DFT results

Within DFT (r2SCAN), the Ge_Al defect (site 1 of 3) in Al3B5N8 in Cm, monoclinic (1/6 substitution) (remark: doubtful) is found to have a ΔE_sub of 4.7 eV.
The Al_Sc defect in InScGa2O6 in R3, rhombohedral (1/4 substitution) was studied in AM05 (remark: doubtful: it includes the strain energy of another functional's geometry), where its ΔE_sub equals 1.5 eV.
The Sb_Sn defect in SnSi5C6 in Cm, monoclinic (1/4 substitution) was studied in DFT (r2SCAN) (remark: doubtful: it includes the strain energy of another functional's geometry), where its ΔE_sub equals 1.3 eV.
Within SevenNet-l3i5 (machine-learned potential), the As_Sb defect in cubic antiperovskite Ca3NSb (1/7 substitution) is found to have a ΔE_sub of 0.0 eV.
The As_Bi defect (site 6 of 6) in GaAlBi2 in P1, triclinic (1/12 substitution) was studied in MACE-MPA-0 (machine-learned potential), where its ΔE_sub equals -0.6 eV.
The Zr_V defect in B1 vanadium carbide (1/16 substitution) was studied in DFT (r2SCAN) (remark: doubtful), where its ΔE_sub equals 0.3 eV.
The P_C defect (next to 1 Nb and 3 Si) in NbSi2C3 in P3m1, trigonal (1/12 substitution) was studied in RPBE (remark: doubtful: it includes the strain energy of another functional's geometry), where its ΔE_sub equals -0.1 eV.
The Mn_Zn defect in MgCdZnO3 in P3m1, trigonal (1/4 substitution) was studied in DFT (PBE) (remark: doubtful), where its ΔE_sub equals 0.0 eV.